We ran DFT-HSE06 on MgGe4Se5 (R-3m) and found that its calculated bandgap is 0.55 eV.
We ran SCAN on Mg7Be16N15 (C2/m) and found that its formation energy per atom is -1.19 eV atom⁻¹.
When LiBaSr2CuSc2O5Te2 (I-4m2) is calculated with DFT-r2SCAN, the incompressibility is 81 GPa.
When rubidium perchlorate (RbClO4) (P-3m1) is calculated with r2SCAN+rVV10, the magnetization M is 0.00 μB/atom.
We ran r2SCAN+rVV10 on Co3Ta2Te10 (C2/m) and found that its incompressibility is 38 GPa.
We ran RPBE on the (0001) surface of Ca3Si8H (R-3m) and found that its adsorption energy of intact H2O (RPBE) is -0.34 eV.
When the (11-20) surface of Al2SiB2 (P63cm) is calculated with DFT-r2SCAN, the surface energy γ is 1.59 J m⁻².
We ran DFT-r2SCAN on GeSi7C8 (F-43m) and found that its formation energy per atom is -0.21 eV atom⁻¹.
We ran r2SCAN+D4 on gallium germanium telluride (GaGeTe) (R-3m) and found that its atomic volume is 27.8 Å³/atom.
We ran DFT-HSE06 on Ti3Te2O12 (P312) and found that its calculated minimum direct band gap is 3.75 eV and its calculated energy gap including spin-orbit interaction is 3.72 eV.
When BiScO2 (R-3m) is calculated with DFT-r2SCAN, the theoretical density is 7.44 g/cm3, the E_hull (compound itself excluded from the hull) is 137 meV/atom, the E_coh is 5.54 eV atom⁻¹ and the electronic density of states at the Fermi level N(EF) is 0.11 per eV per atom.
When Ag2CdSiSeS3 (Cm) is calculated with DFT-r2SCAN, the magnetization M is 0.00 μB/atom.
When Li2ThI6 (P321) is calculated with r2SCAN+rVV10, the shear modulus G is 9 GPa and the E is 24 GPa.
We ran a fit to the RPA's screening (on r2SCAN's bands) on K5TlBi4Se2S8 (R-3m) and found that its inverse range of the dielectric screening is 1.18 Å⁻¹.
We ran r2SCAN+rVV10 on the (21-30) surface of SbTe3 (P-3m1) and found that its surface energy γ is 0.33 J m⁻².
We ran DFT-r2SCAN on PdAsP (Pbcn) and found that its atomic volume is 17.8 Å³/atom.